Relaxed structures from a DFT study of W on B's site in Al7BN8 (Cm)

They can include metastable forms and reference structures, such as a clean host or a free molecule. Learned potentials proposed many of the starting structures, and made any amorphous part.

A periodic cell (Al42B5N48W, charge +3), relaxed in r2SCAN with forces of up to 0.12 eV/Å left:
96
Lattice="9.7657 0 0.0055 4.8829 -9.1373 0.0027 -0.0177 0 -10.5579" pbc="T T T"
Al 4.998 -6.076 -10.552
Al 5.006 0 -10.551
N 12.9 -6.1 -10.54
Al 9.881 -3.063 -10.549
N 8.018 -3.04 -10.542
N 3.121 -0.001 -10.518
Al 7.347 -7.588 -9.782
Al 2.464 -1.553 -9.784
N 10.374 -7.584 -9.666
Al 12.248 -7.591 -9.695
Al 2.482 -4.628 -9.657
Al 7.365 -4.512 -9.654
N 5.491 -1.554 -9.669
Al 7.364 -1.549 -9.698
N 5.486 -7.637 -9.631
N 10.371 -4.593 -9.625
N 5.489 -4.545 -9.628
N 10.37 -1.502 -9.629
N 7.987 -7.554 -7.902
Al 9.984 -7.55 -7.893
Al 4.843 -7.522 -7.911
Al 4.946 -4.591 -7.865
Al 9.83 -4.547 -7.862
N 3.105 -1.586 -7.905
Al 5.102 -1.587 -7.896
Al 9.726 -1.617 -7.909
N 12.73 -7.503 -7.806
N 3.037 -4.749 -7.803
N 7.921 -4.392 -7.8
N 7.845 -1.636 -7.809
N 5.537 -6.11 -6.996
N 10.589 -6.056 -6.991
B 12.213 -6.082 -6.98
Al 7.359 -5.949 -6.954
Al 2.476 -3.19 -6.957
N 5.706 -3.08 -6.995
B 7.33 -3.057 -6.982
N 10.42 -3.028 -6.993
N 0.71 -0.002 -7.018
W 2.587 -0.001 -7.01
N 5.42 0 -6.99
Al 7.337 -0.001 -6.979
N 12.749 -6.096 -5.403
N 7.865 -3.044 -5.406
Al 4.875 -6.091 -5.269
N 8.011 -6.097 -5.254
N 3.128 -3.042 -5.258
Al 9.757 -3.047 -5.266
N 7.954 -0.001 -5.252
Al 9.894 -6.076 -5.238
Al 5.011 -3.063 -5.241
Al 0.031 -0.001 -5.157
N 3.044 -0.001 -5.187
Al 5.009 -0.001 -5.182
N 5.498 -7.597 -4.352
Al 2.498 -4.556 -4.354
N 5.502 -4.606 -4.36
Al 7.381 -4.583 -4.351
N 10.385 -4.532 -4.357
N 10.386 -7.611 -4.334
Al 12.261 -7.622 -4.339
N 5.504 -1.527 -4.337
Al 7.378 -1.517 -4.341
N 10.381 -1.541 -4.349
Al 7.359 -7.487 -4.24
Al 2.475 -1.653 -4.243
Al 4.952 -7.622 -2.553
Al 4.965 -4.561 -2.58
Al 9.847 -4.577 -2.577
Al 4.975 -1.546 -2.553
Al 9.835 -1.516 -2.551
N 12.811 -7.743 -2.517
Al 9.858 -7.592 -2.55
N 7.94 -7.475 -2.47
N 7.931 -4.695 -2.526
N 3.049 -4.445 -2.529
N 3.057 -1.666 -2.474
N 7.93 -1.397 -2.519
N 5.719 -6.089 -1.737
B 7.348 -6.06 -1.715
N 10.442 -6.078 -1.713
Al 12.277 -6.088 -1.706
B 2.465 -3.081 -1.718
N 5.559 -3.059 -1.716
Al 7.394 -3.052 -1.708
N 10.602 -3.048 -1.735
N 0.674 0 -1.714
Al 2.51 -0.002 -1.705
N 5.714 0 -1.741
B 7.345 -0.002 -1.731
N 7.876 -6.049 -0.141
N 2.993 -3.092 -0.143
N 7.874 -0.002 -0.134
Al 9.776 -6.071 -0.013
Al 4.893 -3.068 -0.015
Al 9.763 -0.001 -0.005

A periodic cell (Al42B5N48W, charge +1, atomic moments summing to 1.8 μB), relaxed in r2SCAN with forces of up to 0.26 eV/Å left:
96
Lattice="9.7657 0 0.0055 4.8829 -9.1373 0.0027 -0.0177 0 -10.5579" pbc="T T T"
Al 4.996 -6.079 -10.544
N 12.898 -6.094 -10.54
Al 9.88 -3.06 -10.539
N 8.016 -3.046 -10.543
N 3.115 -0.001 -10.508
Al 5.004 0 -10.544
Al 7.35 -7.576 -9.738
N 10.402 -7.586 -9.679
Al 12.266 -7.591 -9.681
Al 2.468 -1.564 -9.74
N 5.519 -1.551 -9.682
Al 7.383 -1.549 -9.683
N 5.479 -7.631 -9.634
Al 2.483 -4.623 -9.65
N 10.368 -4.598 -9.625
N 5.486 -4.541 -9.628
Al 7.366 -4.517 -9.647
N 10.362 -1.507 -9.631
N 8.027 -7.434 -7.971
N 3.145 -1.706 -7.973
Al 4.883 -7.586 -7.869
Al 9.927 -7.525 -7.914
Al 4.937 -4.595 -7.86
Al 9.821 -4.544 -7.856
Al 5.045 -1.612 -7.917
Al 9.765 -1.553 -7.865
N 12.728 -7.507 -7.802
N 3.029 -4.762 -7.799
N 7.913 -4.379 -7.796
N 7.843 -1.633 -7.805
N 5.532 -6.102 -6.997
N 10.598 -6.059 -6.994
B 12.215 -6.087 -6.99
Al 7.363 -5.976 -6.983
Al 2.481 -3.164 -6.986
N 5.715 -3.079 -6.998
B 7.332 -3.052 -6.993
N 10.415 -3.036 -6.993
N 0.642 -0.001 -7.013
W 2.731 -0.002 -7.031
N 5.356 0 -6.992
Al 7.313 -0.002 -6.973
N 12.754 -6.093 -5.398
N 7.871 -3.046 -5.401
Al 4.879 -6.096 -5.274
N 8.003 -6.104 -5.257
N 3.122 -3.034 -5.26
Al 9.761 -3.042 -5.271
Al 9.889 -6.083 -5.247
Al 5.007 -3.055 -5.25
Al 0.064 -0.001 -5.228
Al 4.954 0 -5.151
N 7.95 -0.001 -5.248
N 3.063 -0.001 -5.059
N 5.499 -4.602 -4.361
Al 7.38 -4.589 -4.364
Al 2.497 -4.549 -4.368
N 10.383 -4.537 -4.359
N 5.481 -7.593 -4.342
N 10.404 -7.603 -4.33
Al 12.271 -7.626 -4.344
Al 7.354 -7.53 -4.255
Al 2.471 -1.609 -4.259
N 5.521 -1.534 -4.333
Al 7.389 -1.513 -4.346
N 10.364 -1.544 -4.34
Al 4.949 -7.625 -2.559
Al 9.849 -7.589 -2.557
Al 4.961 -4.565 -2.584
Al 9.843 -4.573 -2.581
Al 4.967 -1.55 -2.559
Al 9.834 -1.513 -2.556
N 12.807 -7.745 -2.508
N 7.931 -7.461 -2.464
N 7.927 -4.688 -2.534
N 3.045 -4.453 -2.538
N 3.048 -1.68 -2.467
N 7.926 -1.396 -2.51
N 5.712 -6.088 -1.735
B 7.352 -6.068 -1.71
N 10.438 -6.075 -1.715
Al 12.274 -6.089 -1.704
B 2.469 -3.074 -1.714
N 5.555 -3.062 -1.717
Al 7.391 -3.051 -1.707
N 10.595 -3.049 -1.732
N 0.677 0 -1.713
Al 2.514 -0.002 -1.697
N 5.706 0 -1.742
B 7.346 -0.002 -1.723
N 7.871 -6.047 -0.152
N 2.988 -3.093 -0.155
N 7.887 -0.002 -0.134
Al 9.772 -6.08 -0.009
Al 4.889 -3.059 -0.012
Al 0.01 -0.001 -0.002

A periodic cell (Al42B5N48W, charge -1), relaxed in r2SCAN with forces of up to 0.25 eV/Å left:
96
Lattice="9.7657 0 0.0055 4.8829 -9.1373 0.0027 -0.0177 0 -10.5579" pbc="T T T"
Al -0.008 -0.001 -10.555
Al 4.987 -6.077 -10.539
N 12.889 -6.09 -10.54
Al 9.871 -3.061 -10.535
N 8.007 -3.049 -10.542
N 3.108 0 -10.514
Al 5.001 0 -10.527
Al 7.344 -7.573 -9.722
N 10.417 -7.59 -9.674
Al 12.274 -7.592 -9.658
Al 2.462 -1.566 -9.726
N 5.533 -1.547 -9.677
Al 7.389 -1.548 -9.661
N 5.472 -7.627 -9.645
Al 2.476 -4.618 -9.64
N 10.359 -4.602 -9.626
N 5.476 -4.537 -9.628
Al 7.359 -4.522 -9.638
N 10.355 -1.51 -9.641
N 8.042 -7.324 -8.038
N 3.161 -1.818 -8.044
Al 9.885 -7.563 -7.895
Al 4.929 -4.577 -7.853
Al 5.001 -1.574 -7.898
Al 4.934 -7.614 -7.847
N 12.775 -7.494 -7.804
N 3.023 -4.775 -7.795
Al 9.813 -4.561 -7.849
N 7.907 -4.367 -7.793
N 7.889 -1.647 -7.807
Al 9.816 -1.525 -7.843
N 5.526 -6.084 -6.994
N 10.606 -6.075 -6.999
B 12.217 -6.104 -7.004
Al 7.359 -5.983 -6.993
Al 2.477 -3.157 -6.998
N 5.724 -3.063 -7.004
N 10.41 -3.054 -6.991
B 7.335 -3.037 -7.007
N 0.669 -0.001 -7.003
W 2.988 -0.002 -7.02
N 5.513 0 -7.019
Al 7.372 -0.002 -6.975
N 12.752 -6.097 -5.392
N 7.87 -3.042 -5.395
Al 4.871 -6.09 -5.277
N 7.988 -6.096 -5.252
Al 9.876 -6.113 -5.261
N 3.105 -3.043 -5.256
Al 4.994 -3.025 -5.265
Al 9.754 -3.049 -5.274
Al 0.114 0 -5.25
Al 4.867 -0.002 -5.227
N 7.99 -0.001 -5.234
N 3.021 -0.002 -4.918
Al 12.264 -7.641 -4.356
Al 2.486 -4.559 -4.375
N 5.487 -4.584 -4.366
Al 7.368 -4.579 -4.373
N 10.371 -4.554 -4.363
Al 7.381 -1.498 -4.358
N 5.461 -7.573 -4.33
N 10.4 -7.623 -4.342
Al 7.337 -7.535 -4.254
Al 2.454 -1.605 -4.256
N 10.345 -1.564 -4.327
N 5.518 -1.516 -4.343
Al 4.936 -7.622 -2.558
Al 9.836 -7.596 -2.576
Al 4.95 -4.558 -2.589
Al 9.832 -4.58 -2.587
Al 4.953 -1.543 -2.577
Al 9.822 -1.516 -2.555
N 12.795 -7.748 -2.504
N 7.916 -7.441 -2.453
N 7.917 -4.674 -2.539
N 3.035 -4.466 -2.542
N 3.033 -1.7 -2.456
N 7.915 -1.393 -2.506
N 5.698 -6.08 -1.735
B 7.35 -6.068 -1.706
N 10.425 -6.082 -1.715
Al 12.261 -6.096 -1.701
B 2.467 -3.074 -1.708
N 5.542 -3.056 -1.716
N 10.581 -3.057 -1.73
Al 7.378 -3.045 -1.703
N 0.669 0 -1.716
Al 2.51 -0.002 -1.704
N 5.691 0 -1.739
B 7.334 -0.002 -1.715
N 7.863 -6.04 -0.164
N 2.98 -3.1 -0.166
N 7.889 -0.002 -0.134
Al 9.766 -6.098 0.002
Al 4.882 -3.041 0

A periodic cell (Al42B5N48W, charge -1, atomic moments summing to 1.6 μB), relaxed in r2SCAN with forces of up to 0.20 eV/Å left:
96
Lattice="9.7657 0 0.0055 4.8829 -9.1373 0.0027 -0.0177 0 -10.5579" pbc="T T T"
Al 0 -0.005 -10.551
Al 4.998 -6.089 -10.527
N 12.894 -6.094 -10.533
N 8.006 -3.065 -10.534
Al 9.872 -3.072 -10.532
Al 5.006 -0.007 -10.539
N 10.416 -7.599 -9.676
Al 12.274 -7.595 -9.657
N 5.542 -1.556 -9.688
Al 7.396 -1.556 -9.671
Al 2.464 -1.529 -9.717
N 5.471 -7.637 -9.629
Al 7.36 -7.641 -9.644
Al 2.476 -4.617 -9.64
N 10.357 -4.613 -9.619
N 5.471 -4.54 -9.62
Al 7.357 -4.541 -9.627
N 10.346 -1.523 -9.637
N 3.204 -1.906 -8.064
N 8.063 -7.286 -7.984
Al 9.88 -7.545 -7.91
Al 5.051 -1.627 -7.914
Al 4.921 -7.626 -7.843
N 12.753 -7.511 -7.794
N 3.022 -4.802 -7.79
Al 4.927 -4.601 -7.846
Al 9.805 -4.571 -7.845
N 7.903 -4.36 -7.778
N 7.853 -1.64 -7.803
Al 9.782 -1.544 -7.848
W 2.856 -0.14 -7.129
N 5.523 -6.103 -6.981
N 10.606 -6.078 -6.988
B 12.212 -6.109 -6.993
Al 7.36 -5.98 -6.965
Al 2.475 -3.198 -6.986
N 5.725 -3.091 -6.989
B 7.332 -3.057 -6.992
N 10.408 -3.06 -6.991
N 0.61 -0.027 -6.996
N 5.414 -0.007 -7.011
Al 7.33 -0.005 -6.968
N 12.747 -6.096 -5.38
N 7.87 -3.038 -5.386
Al 4.866 -6.093 -5.267
N 3.104 -3.04 -5.252
Al 4.989 -3.038 -5.256
Al 9.758 -3.043 -5.269
N 7.994 -6.073 -5.231
Al 9.877 -6.097 -5.249
Al 0.086 -0.003 -5.238
Al 4.864 -0.014 -5.193
N 7.957 0 -5.232
N 7.913 -9.096 -4.939
Al 2.485 -4.551 -4.363
N 5.485 -4.589 -4.355
Al 7.367 -4.574 -4.353
N 10.372 -4.545 -4.352
N 5.455 -7.579 -4.328
N 10.393 -7.62 -4.339
Al 12.256 -7.635 -4.344
Al 7.337 -7.52 -4.259
Al 2.464 -1.574 -4.276
N 10.35 -1.554 -4.328
N 5.51 -1.526 -4.335
Al 7.375 -1.504 -4.346
Al 4.937 -7.624 -2.553
Al 9.829 -7.594 -2.569
Al 4.948 -4.566 -2.578
Al 9.828 -4.578 -2.577
Al 4.947 -1.547 -2.567
Al 9.829 -1.518 -2.553
N 12.795 -7.748 -2.498
N 7.912 -7.427 -2.454
N 7.917 -4.671 -2.524
N 3.035 -4.469 -2.537
N 3.03 -1.7 -2.468
N 7.918 -1.397 -2.501
Al 7.394 -9.131 -1.72
N 5.694 -6.086 -1.725
B 7.345 -6.087 -1.684
N 10.422 -6.083 -1.708
Al 12.26 -6.095 -1.693
B 2.462 -3.069 -1.707
N 5.538 -3.059 -1.711
N 10.578 -3.058 -1.728
Al 7.376 -3.05 -1.695
N 0.67 -0.001 -1.715
N 5.702 -0.001 -1.745
B 7.341 -0.003 -1.716
N 2.968 -3.087 -0.168
N 7.849 -6.073 -0.138
N 7.894 -0.005 -0.13
Al 9.75 -6.105 0.006
Al 4.87 -3.05 0.002
N 3.151 -0.005 -0.002

A periodic cell (Al42B5N48W, charge -1, atomic moments summing to 3.1 μB), relaxed in r2SCAN with forces of up to 0.22 eV/Å left:
96
Lattice="9.7657 0 0.0055 4.8829 -9.1373 0.0027 -0.0177 0 -10.5579" pbc="T T T"
Al -0.001 -0.006 -10.551
Al 4.996 -6.082 -10.532
N 12.892 -6.089 -10.527
N 8.01 -3.062 -10.53
Al 9.88 -3.069 -10.531
Al 5.007 -0.005 -10.546
Al 7.36 -7.632 -9.674
N 10.416 -7.598 -9.68
Al 12.27 -7.594 -9.666
N 5.535 -1.551 -9.688
Al 7.389 -1.557 -9.67
Al 2.476 -1.524 -9.689
N 5.465 -7.631 -9.634
Al 2.476 -4.609 -9.628
N 10.354 -4.612 -9.614
N 5.471 -4.538 -9.617
Al 7.358 -4.541 -9.625
N 10.347 -1.519 -9.633
N 3.207 -1.918 -8.051
N 8.079 -7.255 -8.024
Al 4.884 -7.597 -7.857
Al 9.897 -7.527 -7.911
Al 5.023 -1.629 -7.919
Al 9.768 -1.552 -7.854
N 12.725 -7.512 -7.796
N 3.015 -4.799 -7.777
Al 4.919 -4.59 -7.842
Al 9.804 -4.562 -7.839
N 7.899 -4.354 -7.775
N 7.843 -1.639 -7.801
W 2.698 -0.044 -7.155
N 5.521 -6.097 -6.988
N 10.604 -6.069 -6.981
B 12.212 -6.101 -6.991
Al 7.363 -5.981 -6.968
Al 2.48 -3.166 -6.971
N 5.723 -3.082 -6.984
B 7.328 -3.053 -6.992
N 10.404 -3.053 -6.986
N 0.55 -0.004 -7.013
N 5.363 -0.01 -7
Al 7.312 -0.009 -6.97
N 12.754 -6.108 -5.377
N 7.873 -3.043 -5.382
Al 4.876 -6.101 -5.268
Al 9.76 -3.047 -5.265
N 8.004 -6.08 -5.235
Al 9.883 -6.094 -5.244
N 3.125 -3.07 -5.239
Al 5.001 -3.056 -5.247
Al 0.068 -0.005 -5.236
Al 4.905 -0.005 -5.159
N 7.943 -0.006 -5.234
N 7.97 -9.135 -4.927
Al 2.495 -4.564 -4.356
N 5.499 -4.603 -4.351
Al 7.378 -4.584 -4.352
N 5.471 -7.594 -4.335
N 10.408 -7.608 -4.327
Al 12.267 -7.636 -4.336
Al 7.36 -7.549 -4.285
N 10.381 -4.546 -4.349
Al 2.477 -1.593 -4.3
N 10.354 -1.552 -4.335
N 5.524 -1.539 -4.331
Al 7.384 -1.514 -4.339
Al 4.951 -7.627 -2.556
Al 9.829 -7.592 -2.563
Al 4.952 -4.571 -2.576
Al 9.833 -4.578 -2.574
Al 4.945 -1.557 -2.568
Al 9.837 -1.523 -2.555
N 12.805 -7.751 -2.495
N 7.913 -7.436 -2.464
N 7.923 -4.675 -2.525
N 3.041 -4.476 -2.529
N 3.029 -1.712 -2.476
N 7.925 -1.401 -2.498
N 5.699 -6.089 -1.728
B 7.35 -6.089 -1.695
N 10.427 -6.083 -1.705
Al 12.266 -6.098 -1.689
B 2.468 -3.067 -1.704
N 5.544 -3.064 -1.709
Al 7.383 -3.053 -1.692
N 10.582 -3.06 -1.727
N 0.671 -0.005 -1.714
Al 2.513 -0.007 -1.727
N 5.703 -0.005 -1.75
B 7.345 -0.007 -1.719
N 7.85 -6.068 -0.153
N 2.968 -3.086 -0.164
N 7.89 -0.007 -0.131
Al 9.75 -6.1 0.006
Al 4.867 -3.051 0.002
N 3.154 -0.007 -0.008

A periodic cell (Al42B5N48W, charge -3), relaxed in r2SCAN with forces of up to 0.31 eV/Å left:
96
Lattice="9.7657 0 0.0055 4.8829 -9.1373 0.0027 -0.0177 0 -10.5579" pbc="T T T"
Al 9.865 -9.122 -10.517
Al 4.972 -6.091 -10.536
N 12.872 -6.079 -10.523
N 3.092 -0.01 -10.492
Al 7.337 -7.588 -9.684
N 10.405 -7.577 -9.654
Al 7.369 -4.524 -9.706
Al 2.464 -1.583 -9.723
N 5.531 -1.538 -9.691
Al 7.393 -1.542 -9.726
N 5.465 -7.635 -9.63
Al 12.264 -7.574 -9.626
Al 2.486 -4.599 -9.633
N 10.372 -4.591 -9.622
N 5.482 -4.543 -9.648
N 10.359 -1.517 -9.64
N 8.029 -7.337 -7.994
N 3.151 -1.834 -8.043
Al 9.874 -7.565 -7.875
Al 4.935 -4.574 -7.869
N 7.907 -4.38 -7.873
Al 4.991 -1.569 -7.912
N 7.89 -1.627 -7.882
Al 4.933 -7.61 -7.835
N 12.774 -7.494 -7.776
N 3.028 -4.776 -7.788
Al 9.809 -4.552 -7.848
Al 9.809 -1.538 -7.844
B 7.345 -3.035 -7.079
N 5.534 -6.076 -6.995
N 10.609 -6.074 -6.994
B 12.229 -6.11 -6.985
Al 7.371 -5.95 -6.975
Al 2.471 -3.162 -6.978
N 5.707 -3.061 -7.048
N 10.405 -3.056 -6.965
N 0.664 -0.003 -7.009
W 3.003 -0.018 -7.002
N 5.515 -0.002 -7.005
Al 7.381 -0.032 -6.959
N 7.848 -3.037 -5.61
N 12.775 -6.103 -5.385
Al 4.904 -6.076 -5.265
N 3.133 -3.038 -5.252
Al 5.037 -3.026 -5.274
Al 9.882 -6.102 -5.25
N 7.999 -6.048 -5.229
Al 9.701 -3.045 -5.215
Al 0.114 -0.001 -5.248
Al 4.917 -0.012 -5.199
N 7.993 -0.043 -5.211
N 7.953 -9.124 -4.91
Al 2.507 -4.555 -4.361
N 5.521 -4.576 -4.366
N 10.406 -4.566 -4.368
Al 12.279 -7.66 -4.34
N 5.477 -7.575 -4.33
N 10.413 -7.614 -4.333
Al 7.448 -4.438 -4.287
Al 7.462 -1.634 -4.274
N 5.557 -1.526 -4.339
N 10.388 -1.536 -4.345
Al 7.358 -7.51 -4.24
Al 2.48 -1.595 -4.247
Al 4.928 -7.648 -2.554
Al 9.826 -7.569 -2.564
Al 5.003 -4.569 -2.584
Al 9.736 -4.505 -2.615
Al 9.732 -1.587 -2.594
Al 5.007 -1.529 -2.57
N 12.792 -7.668 -2.495
N 3.074 -4.449 -2.534
N 7.914 -7.517 -2.434
N 7.856 -4.901 -2.434
N 3.073 -1.702 -2.45
N 7.864 -1.174 -2.402
Al 7.474 -3.044 -1.91
N 10.55 -9.085 -1.71
B 12.216 -9.059 -1.682
N 5.671 -6.132 -1.711
B 7.347 -6.146 -1.679
N 10.409 -6.034 -1.723
Al 12.249 -6.046 -1.7
B 2.494 -3.071 -1.712
N 5.592 -3.054 -1.734
N 10.635 -3.056 -1.714
N 0.653 -0.044 -1.726
Al 2.497 -0.042 -1.697
N 3.016 -3.098 -0.162
N 12.77 -9.082 -0.089
N 7.863 -6.094 -0.123
N 8.031 -3.046 -0.067
Al 9.763 -6.086 -0.002
Al 9.889 -3.061 0.005
Al 4.921 -3.041 -0.03
Al 0.005 -0.006 -0.004

A periodic cell (Al42B5N48W, charge -3, atomic moments summing to 1.6 μB), relaxed in r2SCAN with forces of up to 0.27 eV/Å left:
96
Lattice="9.7657 0 0.0055 4.8829 -9.1373 0.0027 -0.0177 0 -10.5579" pbc="T T T"
Al 9.876 -9.124 -10.537
Al 4.987 -6.099 -10.529
N 12.882 -6.077 -10.519
N 3.121 -0.01 -10.54
N 10.407 -7.584 -9.659
Al 7.369 -4.536 -9.699
Al 2.471 -1.543 -9.722
N 5.548 -1.542 -9.713
Al 7.406 -1.545 -9.744
Al 7.362 -7.651 -9.6
N 5.471 -7.638 -9.615
Al 12.267 -7.572 -9.63
Al 2.489 -4.592 -9.638
N 10.372 -4.595 -9.622
N 5.479 -4.542 -9.646
N 10.356 -1.524 -9.64
N 3.203 -1.907 -8.069
Al 9.878 -7.541 -7.89
N 8.06 -7.297 -7.927
Al 4.937 -4.592 -7.867
N 7.91 -4.369 -7.866
Al 5.053 -1.623 -7.943
N 7.858 -1.618 -7.883
Al 9.781 -1.548 -7.852
Al 4.925 -7.615 -7.832
N 12.757 -7.502 -7.77
N 3.032 -4.793 -7.789
Al 9.81 -4.555 -7.849
B 7.349 -3.046 -7.079
W 2.861 -0.161 -7.118
N 5.537 -6.086 -6.986
N 10.615 -6.07 -6.986
B 12.23 -6.109 -6.98
Al 2.475 -3.191 -6.972
N 5.716 -3.085 -7.039
N 10.408 -3.055 -6.969
N 0.604 -0.021 -7.002
N 5.423 -0.013 -7.012
Al 7.347 -0.029 -6.957
Al 7.379 -5.938 -6.947
N 7.851 -3.022 -5.611
N 12.775 -6.095 -5.38
Al 4.903 -6.071 -5.258
N 3.136 -3.029 -5.254
Al 5.038 -3.032 -5.269
Al 4.972 -9.134 -5.234
Al 9.886 -6.082 -5.241
N 8.008 -6.011 -5.204
Al 9.705 -3.035 -5.213
Al 4.909 -0.011 -5.18
N 7.962 -0.037 -5.212
N 7.954 -9.067 -4.953
N 5.526 -4.573 -4.359
N 10.415 -4.553 -4.362
Al 2.514 -4.541 -4.353
N 5.473 -7.572 -4.329
N 10.411 -7.607 -4.337
Al 12.276 -7.646 -4.335
Al 7.362 -7.489 -4.251
Al 7.457 -4.419 -4.266
Al 2.493 -1.553 -4.278
Al 7.458 -1.636 -4.268
N 5.549 -1.525 -4.34
N 10.394 -1.523 -4.349
Al 4.933 -7.641 -2.551
Al 9.823 -7.563 -2.564
Al 5.005 -4.57 -2.579
Al 9.74 -4.503 -2.609
Al 9.745 -1.579 -2.593
Al 5.001 -1.529 -2.569
N 12.796 -7.665 -2.495
N 3.077 -4.446 -2.532
N 3.071 -1.693 -2.47
N 7.915 -7.499 -2.441
N 7.862 -4.898 -2.409
N 7.874 -1.174 -2.404
Al 7.476 -3.045 -1.906
N 10.563 -9.083 -1.725
B 12.226 -9.055 -1.689
B 7.354 -6.152 -1.658
N 5.674 -6.128 -1.707
N 10.412 -6.033 -1.719
Al 12.253 -6.042 -1.695
B 2.495 -3.063 -1.719
N 5.593 -3.052 -1.735
N 10.636 -3.051 -1.719
N 0.658 -0.038 -1.728
Al 2.502 -0.027 -1.717
N 3.009 -3.08 -0.17
N 12.78 -9.08 -0.09
N 7.855 -6.124 -0.093
N 8.035 -3.057 -0.066
Al 9.753 -6.09 -0.001
Al 9.894 -3.064 0.001
Al 4.913 -3.045 -0.036
Al 0.019 -0.003 -0.001

A periodic cell (Al42B5N48W, charge -3, atomic moments summing to 3.1 μB), relaxed in r2SCAN with forces of up to 0.40 eV/Å left:
96
Lattice="9.7657 0 0.0055 4.8829 -9.1373 0.0027 -0.0177 0 -10.5579" pbc="T T T"
Al 9.879 -9.122 -10.546
Al 4.988 -6.093 -10.533
N 12.882 -6.073 -10.513
N 3.127 -0.008 -10.549
N 10.405 -7.583 -9.66
Al 7.369 -4.534 -9.698
Al 2.483 -1.534 -9.7
N 5.542 -1.539 -9.716
Al 7.4 -1.544 -9.744
N 5.466 -7.633 -9.619
Al 7.364 -7.646 -9.621
Al 12.263 -7.571 -9.637
Al 2.49 -4.585 -9.628
N 10.371 -4.594 -9.618
N 5.477 -4.538 -9.642
N 10.358 -1.52 -9.636
N 3.218 -1.925 -8.07
Al 9.893 -7.526 -7.887
N 8.071 -7.285 -7.949
Al 4.929 -4.583 -7.862
N 7.907 -4.362 -7.864
Al 5.037 -1.625 -7.947
N 7.848 -1.616 -7.884
Al 9.766 -1.556 -7.857
Al 4.886 -7.589 -7.847
N 12.73 -7.501 -7.772
N 3.024 -4.786 -7.775
Al 9.81 -4.546 -7.845
B 7.345 -3.047 -7.076
W 2.688 -0.11 -7.136
N 5.427 -9.136 -7.01
N 5.536 -6.085 -6.992
N 10.612 -6.062 -6.98
B 12.227 -6.096 -6.978
Al 7.382 -5.937 -6.953
Al 2.484 -3.148 -6.954
N 5.716 -3.081 -7.035
N 10.406 -3.048 -6.968
N 5.381 -0.017 -7.004
Al 7.335 -0.033 -6.959
N 7.855 -3.027 -5.609
N 12.782 -6.106 -5.378
Al 4.911 -6.079 -5.258
Al 5.053 -3.048 -5.26
Al 4.952 -9.136 -5.228
Al 9.889 -6.079 -5.237
N 8.014 -6.02 -5.21
N 3.163 -3.062 -5.237
Al 9.71 -3.037 -5.212
Al 4.947 -0.004 -5.152
N 7.949 -0.041 -5.212
N 8.004 -9.091 -4.942
N 5.539 -4.588 -4.354
N 10.421 -4.554 -4.359
N 10.397 -1.52 -4.353
N 5.487 -7.585 -4.335
N 10.423 -7.596 -4.326
Al 12.284 -7.646 -4.329
Al 7.382 -7.509 -4.264
Al 2.521 -4.554 -4.348
Al 7.464 -4.43 -4.265
Al 2.508 -1.567 -4.314
Al 7.465 -1.649 -4.262
N 5.561 -1.536 -4.336
Al 4.945 -7.643 -2.552
Al 9.824 -7.561 -2.558
Al 5.009 -4.574 -2.577
Al 9.748 -4.506 -2.606
Al 9.754 -1.58 -2.594
Al 4.997 -1.536 -2.571
N 12.805 -7.668 -2.492
N 3.082 -4.452 -2.526
N 3.068 -1.705 -2.484
N 7.917 -7.502 -2.444
N 7.871 -4.898 -2.412
N 7.882 -1.177 -2.404
Al 7.48 -3.047 -1.903
N 10.568 -9.086 -1.73
B 12.231 -9.057 -1.694
B 7.359 -6.152 -1.664
N 5.68 -6.13 -1.708
N 10.419 -6.035 -1.715
Al 12.26 -6.044 -1.691
B 2.499 -3.059 -1.718
N 5.597 -3.054 -1.735
N 10.637 -3.053 -1.719
N 0.662 -0.04 -1.726
Al 2.506 -0.04 -1.725
N 3.007 -3.079 -0.17
N 12.777 -9.08 -0.092
N 7.855 -6.12 -0.102
N 8.038 -3.054 -0.062
Al 9.753 -6.085 0
Al 9.902 -3.061 0.002
Al 4.909 -3.046 -0.038
Al 0.018 -0.003 -0.001
